Simulation summary

compound, method, remark, electronic reaction energy [eV], reaction free energy with each gas at 1 bar (200 °C) [eV], reaction free energy with each gas at 1 bar (300 °C) [eV], reaction free energy with each gas at 1 bar (400 °C) [eV]
the reaction MoI4(g) + 2 H2(g) → Mo(s) + 4 HI(g), optB88-vdW//rev-vdW-DF2, "this method missed its lab check, putting depositions too far uphill", 1.27, 0.53, 0.40, 0.27